GGA-PBEsol gives Co$_3$Ni$_3$In$_2$ intermetallic (Fmmm, No. 69) (remark: doubtful: the cell and its end members may not have kept one structure) a ΔE$_{mix}$ vs. Pm$\bar{3}$m Ni$_3$In and Pm$\bar{3}$m Co$_3$In of 13.27 meV/atom.
r²SCAN predicts that Co$_5$NiIn$_2$ intermetallic (I4/mmm, No. 139) (remark: doubtful: it includes the strain energy of another functional's geometry) has a ΔE$_{mix}$ vs. Pm$\bar{3}$m Ni$_3$In and Pm$\bar{3}$m Co$_3$In of -16.81 meV/atom.